{"compound": "GaAlSb2", "space_group": "P-4m2", "system": "interstitial Fe, an ordered alloy, in the growth that favours it most, with chemical potentials relative to the elements of -0.1 eV for Fe", "method": "r²SCAN+rVV10 with HSE06 band edges", "remark": "a lower state may be missing; the defect may not keep this charge in a larger cell; not checked against measurements", "formation energy with Fermi level at valence band top (charge +3) [eV]": 2.39, "formation energy with Fermi level at valence band top (charge -1) [eV]": 3.92}